formula & space group & case & method & result \\
\hline
TaNb$_{2}$HfC$_{4}$ & #156 & - & r2SCAN+rVV10 & theoretical E$_{gap}$ 0.00 eV \\
CrGa$_{2}$S$_{4}$ & #164 & under biaxial strain of +0.75% in the (0001) plane & rVV10 & density of states N(E) averaged over approximately E$_{F}$ ± 0.2 eV 0.564 states/eV per atom; near-E$_{F}$ spin polarization 50.63 %; largest local magnetic moment (spin contribution) 3.168 Bohr magnetons; strain energy E$_{s}$ 0.704 meV/atom; mean in-plane stress (negative in compression) 0.710 GPa \\
Cs$_{2}$CuPbF$_{6}$ & #225 & - & PBEsol & softest optical mode frequency at q = 0 (negative if unstable) 68.52 cm⁻¹ \\
WNbSi$_{4}$ & #129 & - & r2SCAN-L & volume 14.1 Å³/atom \\